## LaIr2Si2 (P4/nmm)
DFT-r2SCAN results
net magnetic moment μ: 0.00 μ_B/atom

## TiSn2O4 (P42/mbc)
DFT-HSE06 results
net magnetic moment μ: 0.00 μ_B/atom